{"compound": "SnPbSSe", "space_group": "R3m, No. 160", "method": "DFT (PBEsol)", "Hill-averaged shear modulus GH [GPa]": 32.17, "isotropic Young's modulus in the Voigt–Reuss–Hill (VRH) scheme [GPa]": 81.32, "stiffness matrix element C11 [GPa]": 98.01, "stiffness matrix element C12 [GPa]": 29.43, "stiffness matrix element C13 [GPa]": 44.78, "stiffness matrix element C33 [GPa]": 82.91}
{"compound": "Al3Co5Fe4", "space_group": "Imm2, No. 44", "method": "PET-OMat-S (machine-learned potential)", "Hill-averaged shear modulus GH [GPa]": 102.3, "isotropic Young's modulus in the Voigt–Reuss–Hill (VRH) scheme [GPa]": 262.5, "highest Gamma-point phonon wavenumber of the calculated cell [cm⁻¹]": 364.8, "excess enthalpy over a mechanical mixture of Fm-3m Fe3Al and Fm-3m Co3Al [meV atom⁻¹]": -125.1, "VRH Poisson's ratio": 0.283, "polycrystalline P-wave velocity [km/s]": 6.852}
{"compound": "GaCuSi2O6", "space_group": "R3, No. 146", "method": "MACE-MPA-0 (machine-learned potential)", "Hill-averaged shear modulus GH [GPa]": 47.17, "isotropic Young's modulus in the Voigt–Reuss–Hill (VRH) scheme [GPa]": 130.4, "stiffness matrix element C11 [GPa]": 380.9, "stiffness matrix element C12 [GPa]": 158.6, "stiffness matrix element C13 [GPa]": 95.80, "stiffness matrix element C33 [GPa]": 252.1}
{"compound": "vacancy-ordered double perovskite TiRb2Cl6", "space_group": "Fm-3m, No. 225", "method": "vdW-DF", "Hill-averaged shear modulus GH [GPa]": 6.95, "isotropic Young's modulus in the Voigt–Reuss–Hill (VRH) scheme [GPa]": 18.04, "stiffness matrix element C11 [GPa]": 20.76, "stiffness matrix element C12 [GPa]": 11.94, "stiffness matrix element C44 [GPa]": 9.43, "VRH Poisson's ratio": 0.298}
{"compound": "Al2InP2Sb", "space_group": "Imm2, No. 44", "method": "PET-OMat-S (machine-learned potential)", "Hill-averaged shear modulus GH [GPa]": 29.21, "isotropic Young's modulus in the Voigt–Reuss–Hill (VRH) scheme [GPa]": 75.58, "VRH Poisson's ratio": 0.294, "Vickers hardness (empirical model) [GPa]": 4.411, "polycrystalline P-wave velocity [km/s]": 5.099, "polycrystalline transverse sound velocity [km/s]": 2.756}
{"compound": "Mg2BeTeSeS", "space_group": "Cm, No. 8", "method": "PET-OMAD-S (machine-learned potential)", "Hill-averaged shear modulus GH [GPa]": 18.45, "isotropic Young's modulus in the Voigt–Reuss–Hill (VRH) scheme [GPa]": 49.27, "highest Gamma-point phonon wavenumber of the calculated cell [cm⁻¹]": 524.2, "excess enthalpy over a mechanical mixture of Cm BeMg2Te2Se and Cm BeMg2SeS2 [meV atom⁻¹]": -16.86, "VRH Poisson's ratio": 0.336, "polycrystalline P-wave velocity [km/s]": 4.633}
{"compound": "chalcopyrite AgInSe2", "space_group": "I-42d", "method": "r2SCAN meta-GGA", "Hill-averaged shear modulus GH [GPa]": 13.61, "isotropic Young's modulus in the Voigt–Reuss–Hill (VRH) scheme [GPa]": 37.51, "stiffness matrix element C11 [GPa]": 62.34, "stiffness matrix element C12 [GPa]": 45.73, "stiffness matrix element C13 [GPa]": 45.87, "stiffness matrix element C33 [GPa]": 60.47}
{"compound": "Hf4ScN4", "space_group": "I4/m, No. 87", "method": "PET-OMat-S (machine-learned potential)", "Hill-averaged shear modulus GH [GPa]": 125.3, "isotropic Young's modulus in the Voigt–Reuss–Hill (VRH) scheme [GPa]": 310.4, "stiffness matrix element C11 [GPa]": 350.0, "stiffness matrix element C12 [GPa]": 122.9, "stiffness matrix element C13 [GPa]": 97.50, "stiffness matrix element C33 [GPa]": 454.5}
{"compound": "Pt5Al", "space_group": "P4/mmm", "method": "PET-OMat-S (machine-learned potential)", "Hill-averaged shear modulus GH [GPa]": 65.36, "isotropic Young's modulus in the Voigt–Reuss–Hill (VRH) scheme [GPa]": 178.5, "stiffness matrix element C11 [GPa]": 333.1, "stiffness matrix element C12 [GPa]": 135.5, "stiffness matrix element C13 [GPa]": 193.6, "stiffness matrix element C33 [GPa]": 274.4}
{"compound": "Rb4Cs4Te3Se", "space_group": "I4mm, No. 107", "method": "DFT (PBEsol)", "Hill-averaged shear modulus GH [GPa]": 5.20, "isotropic Young's modulus in the Voigt–Reuss–Hill (VRH) scheme [GPa]": 13.72, "highest Gamma-point phonon wavenumber of the calculated cell [cm⁻¹]": 89.10, "excess enthalpy over a mechanical mixture of P4/nmm CsRbTe and P4/nmm CsRbSe [meV atom⁻¹]": 4.108, "VRH Poisson's ratio": 0.320, "polycrystalline P-wave velocity [km/s]": 2.323}
{"compound": "CsHg2GaTe4", "space_group": "I222", "method": "PET-OMat-S (machine-learned potential)", "Hill-averaged shear modulus GH [GPa]": 5.04, "isotropic Young's modulus in the Voigt–Reuss–Hill (VRH) scheme [GPa]": 12.77, "VRH Poisson's ratio": 0.266, "polycrystalline P-wave velocity [km/s]": 1.701, "polycrystalline transverse sound velocity [km/s]": 0.960, "elastic-constant Debye temperature TD [K]": 91.26}
{"compound": "CoRuNiGa3", "space_group": "I4/mmm", "method": "PET-OMat-S (machine-learned potential)", "Hill-averaged shear modulus GH [GPa]": 66.30, "isotropic Young's modulus in the Voigt–Reuss–Hill (VRH) scheme [GPa]": 176.2, "highest Gamma-point phonon wavenumber of the calculated cell [cm⁻¹]": 254.7, "excess enthalpy over a mechanical mixture of P4/mmm Co2NiGa3 and P4/mmm Ru2NiGa3 [meV atom⁻¹]": -0.751, "VRH Poisson's ratio": 0.329, "polycrystalline P-wave velocity [km/s]": 5.299}
{"compound": "Cu5Ni6Ta", "space_group": "P2/m, No. 10", "method": "SevenNet-l3i5 (machine-learned potential)", "Hill-averaged shear modulus GH [GPa]": 64.24, "isotropic Young's modulus in the Voigt–Reuss–Hill (VRH) scheme [GPa]": 172.2, "VRH Poisson's ratio": 0.340, "polycrystalline P-wave velocity [km/s]": 5.126, "polycrystalline transverse sound velocity [km/s]": 2.522, "elastic-constant Debye temperature TD [K]": 371.8}
{"compound": "chalcopyrite InAgS2", "method": "WC", "Hill-averaged shear modulus GH [GPa]": 14.26, "isotropic Young's modulus in the Voigt–Reuss–Hill (VRH) scheme [GPa]": 39.88, "stiffness matrix element C11 [GPa]": 76.28, "stiffness matrix element C12 [GPa]": 61.22, "stiffness matrix element C13 [GPa]": 59.76, "stiffness matrix element C33 [GPa]": 75.62}
{"compound": "Lu2SrF8", "space_group": "C2/m, No. 12", "method": "PET-MAD-S 1.6 (machine-learned potential)", "Hill-averaged shear modulus GH [GPa]": 35.05, "isotropic Young's modulus in the Voigt–Reuss–Hill (VRH) scheme [GPa]": 93.46, "highest Gamma-point phonon wavenumber of the calculated cell [cm⁻¹]": 456.0, "VRH Poisson's ratio": 0.333, "polycrystalline P-wave velocity [km/s]": 4.464, "polycrystalline transverse sound velocity [km/s]": 2.233}
{"compound": "Y3Pd2Al", "space_group": "P4/mmm", "method": "SevenNet-l3i5 (machine-learned potential)", "Hill-averaged shear modulus GH [GPa]": 18.15, "isotropic Young's modulus in the Voigt–Reuss–Hill (VRH) scheme [GPa]": 50.65, "stiffness matrix element C11 [GPa]": 109.4, "stiffness matrix element C12 [GPa]": 64.11, "stiffness matrix element C13 [GPa]": 68.94, "stiffness matrix element C33 [GPa]": 103.0}
{"compound": "PbAlLaGe", "space_group": "P3m1, No. 156", "method": "SevenNet-0 (machine-learned potential)", "Hill-averaged shear modulus GH [GPa]": 5.99, "isotropic Young's modulus in the Voigt–Reuss–Hill (VRH) scheme [GPa]": 17.25, "highest Gamma-point phonon wavenumber of the calculated cell [cm⁻¹]": 231.1, "excess enthalpy over a mechanical mixture of P-3m1 LaAlGe2 and P-3m1 LaAlPb2 [meV atom⁻¹]": 74.43, "VRH Poisson's ratio": 0.440, "polycrystalline P-wave velocity [km/s]": 2.878}
{"compound": "PtCoSi", "space_group": "F-43m, No. 216", "method": "MACE-MPA-0 (machine-learned potential)", "Hill-averaged shear modulus GH [GPa]": 64.76, "isotropic Young's modulus in the Voigt–Reuss–Hill (VRH) scheme [GPa]": 173.6, "stiffness matrix element C11 [GPa]": 289.6, "stiffness matrix element C12 [GPa]": 127.4, "stiffness matrix element C44 [GPa]": 55.69, "VRH Poisson's ratio": 0.341}
{"compound": "AgPdSrSi2", "space_group": "I-4m2, No. 119", "method": "PET-OMat-S (machine-learned potential)", "Hill-averaged shear modulus GH [GPa]": 41.95, "isotropic Young's modulus in the Voigt–Reuss–Hill (VRH) scheme [GPa]": 107.7, "stiffness matrix element C11 [GPa]": 138.5, "stiffness matrix element C12 [GPa]": 38.99, "stiffness matrix element C13 [GPa]": 62.60, "stiffness matrix element C33 [GPa]": 147.8}
{"compound": "AlZn2Cu", "space_group": "I4/mmm, No. 139", "method": "PET-OMAD-S (machine-learned potential)", "Hill-averaged shear modulus GH [GPa]": 19.59, "isotropic Young's modulus in the Voigt–Reuss–Hill (VRH) scheme [GPa]": 55.58, "stiffness matrix element C11 [GPa]": 147.6, "stiffness matrix element C12 [GPa]": 110.5, "stiffness matrix element C13 [GPa]": 79.70, "stiffness matrix element C33 [GPa]": 189.2}
{"compound": "Zn2CsBO3Cl2", "space_group": "R32, No. 155", "method": "DFT (PBEsol)", "Hill-averaged shear modulus GH [GPa]": 13.55, "isotropic Young's modulus in the Voigt–Reuss–Hill (VRH) scheme [GPa]": 36.06, "stiffness matrix element C11 [GPa]": 90.92, "stiffness matrix element C12 [GPa]": 39.07, "stiffness matrix element C13 [GPa]": 21.87, "stiffness matrix element C33 [GPa]": 30.55}
{"compound": "Pd8Co", "space_group": "I4/mmm, No. 139", "method": "PET-OMat-S (machine-learned potential)", "Hill-averaged shear modulus GH [GPa]": 51.05, "isotropic Young's modulus in the Voigt–Reuss–Hill (VRH) scheme [GPa]": 138.2, "stiffness matrix element C11 [GPa]": 246.9, "stiffness matrix element C12 [GPa]": 87.67, "stiffness matrix element C13 [GPa]": 139.4, "stiffness matrix element C33 [GPa]": 193.8}
{"compound": "Pd4Ni5", "space_group": "I4/mmm", "method": "EAM (force field)", "Hill-averaged shear modulus GH [GPa]": 48.61, "isotropic Young's modulus in the Voigt–Reuss–Hill (VRH) scheme [GPa]": 131.8, "stiffness matrix element C11 [GPa]": 236.8, "stiffness matrix element C12 [GPa]": 84.28, "stiffness matrix element C13 [GPa]": 133.4, "stiffness matrix element C33 [GPa]": 190.0}
{"compound": "Ta3Ba4NaO12", "space_group": "Im-3m, No. 229", "method": "MACE-MPA-0 (machine-learned potential)", "Hill-averaged shear modulus GH [GPa]": 77.28, "isotropic Young's modulus in the Voigt–Reuss–Hill (VRH) scheme [GPa]": 191.1, "stiffness matrix element C11 [GPa]": 225.4, "stiffness matrix element C12 [GPa]": 68.59, "stiffness matrix element C44 [GPa]": 76.53, "VRH Poisson's ratio": 0.236}
{"compound": "NbNiO4", "space_group": "C2/m, No. 12", "method": "MACE-MPA-0 (machine-learned potential)", "Hill-averaged shear modulus GH [GPa]": 38.01, "isotropic Young's modulus in the Voigt–Reuss–Hill (VRH) scheme [GPa]": 104.7, "VRH Poisson's ratio": 0.377, "polycrystalline P-wave velocity [km/s]": 6.383, "polycrystalline transverse sound velocity [km/s]": 2.839, "elastic-constant Debye temperature TD [K]": 409.3}
{"compound": "RuOs3Ti4Hf8", "space_group": "I4/mmm, No. 139", "method": "SevenNet-l3i5 (machine-learned potential)", "Hill-averaged shear modulus GH [GPa]": 25.07, "isotropic Young's modulus in the Voigt–Reuss–Hill (VRH) scheme [GPa]": 70.88, "highest Gamma-point phonon wavenumber of the calculated cell [cm⁻¹]": 192.2, "VRH Poisson's ratio": 0.414, "polycrystalline P-wave velocity [km/s]": 3.631, "polycrystalline transverse sound velocity [km/s]": 1.392}
{"compound": "Ni2Co5CuAl8", "space_group": "Amm2", "method": "MACE-MPA-0 (machine-learned potential)", "Hill-averaged shear modulus GH [GPa]": 87.92, "isotropic Young's modulus in the Voigt–Reuss–Hill (VRH) scheme [GPa]": 225.9, "highest Gamma-point phonon wavenumber of the calculated cell [cm⁻¹]": 357.6, "excess enthalpy over a mechanical mixture of Cmmm NiCu3Al4 and Cmmm NiCo3Al4 [meV atom⁻¹]": -4.997, "VRH Poisson's ratio": 0.285, "polycrystalline P-wave velocity [km/s]": 6.946}
{"compound": "Sn4Ir", "space_group": "P4/nbm, No. 125", "method": "PET-OMAD-S (machine-learned potential)", "Hill-averaged shear modulus GH [GPa]": 34.46, "isotropic Young's modulus in the Voigt–Reuss–Hill (VRH) scheme [GPa]": 90.19, "stiffness matrix element C11 [GPa]": 132.6, "stiffness matrix element C12 [GPa]": 55.31, "stiffness matrix element C13 [GPa]": 56.15, "stiffness matrix element C33 [GPa]": 109.6}
{"compound": "AlZr4Hf", "space_group": "Amm2, No. 38", "method": "PET-OMAD-S (machine-learned potential)", "Hill-averaged shear modulus GH [GPa]": 47.37, "isotropic Young's modulus in the Voigt–Reuss–Hill (VRH) scheme [GPa]": 122.2, "highest Gamma-point phonon wavenumber of the calculated cell [cm⁻¹]": 258.9, "excess enthalpy over a mechanical mixture of P-62m Hf5Al and P-62m Zr5Al [meV atom⁻¹]": -2.860, "VRH Poisson's ratio": 0.290, "polycrystalline P-wave velocity [km/s]": 4.627}
{"compound": "SrBa3O3", "space_group": "R3m, No. 160", "method": "N12", "Hill-averaged shear modulus GH [GPa]": 11.27, "isotropic Young's modulus in the Voigt–Reuss–Hill (VRH) scheme [GPa]": 30.62, "highest Gamma-point phonon wavenumber of the calculated cell [cm⁻¹]": 341.9, "excess enthalpy over a mechanical mixture of P-43m Ba4O3 and P-43m Sr4O3 [meV atom⁻¹]": 7.142, "VRH Poisson's ratio": 0.359, "polycrystalline P-wave velocity [km/s]": 3.422}
{"compound": "Cr4Ta4TiHf3", "space_group": "P2/m, No. 10", "method": "SevenNet-0 (machine-learned potential)", "Hill-averaged shear modulus GH [GPa]": 36.29, "isotropic Young's modulus in the Voigt–Reuss–Hill (VRH) scheme [GPa]": 101.8, "highest Gamma-point phonon wavenumber of the calculated cell [cm⁻¹]": 278.5, "excess enthalpy over a mechanical mixture of Imma TiTaCr and Imma HfTaCr [meV atom⁻¹]": -1.616, "VRH Poisson's ratio": 0.402, "polycrystalline P-wave velocity [km/s]": 4.227}
{"compound": "Pt2Ir2La2P3", "space_group": "I-4m2, No. 119", "method": "PET-MAD-S 1.6 (machine-learned potential)", "Hill-averaged shear modulus GH [GPa]": 56.22, "isotropic Young's modulus in the Voigt–Reuss–Hill (VRH) scheme [GPa]": 147.9, "stiffness matrix element C11 [GPa]": 216.9, "stiffness matrix element C12 [GPa]": 95.55, "stiffness matrix element C13 [GPa]": 92.64, "stiffness matrix element C33 [GPa]": 208.4}